DFT results

Calculations on titanium-site iridium (Ir_{Ti}) in rutile (TiO2) (charge +1, spin 1, about D2h symmetry, nucleus: Ti with 6 O at 1.88 to 2.05 Å, 3.61 Å from the atom with the most spin, mean of 4 alike) with HSE (remark: not checked against measurements) yield an e²qQ/h of ⁴⁷Ti of -19.0 MHz and an asymmetry parameter of the electric-field-gradient (EFG) tensor of 0.13.